PBEsol run on NaMgBN2 (space group I-4m2) finished: B_0 = 71 GPa
PBEsol run on Nb2ZnGa5 (space group Cmmm), lattice fixed to that of Hf2ZnGa5 (remark: without LO-TO splitting) finished: highest phonon wavenumber at q = 0 (without LO–TO splitting) = 234 cm-1
r2SCAN run on BaCa (space group P63/mmc) finished: D(E) averaged from about 0.2 eV below to about 0.2 eV above E_F = 1.213 states/eV per atom, mean carrier speed at the Fermi energy = 2.592 10⁵ m/s, Drude plasma energy ħω_p averaged over directions = 2.158 eV, intraband plasma frequency ω_p (E ∥ ab) = 2.236 eV, ħω_p,c = 1.993 eV, (ρλ)_avg over directions = 36.48 10⁻¹⁶ Ω m²
HSE06 run on double perovskite Sr2AlTaO6 (space group Fm-3m) finished: formation energy from the elements = -3.21 eV/atom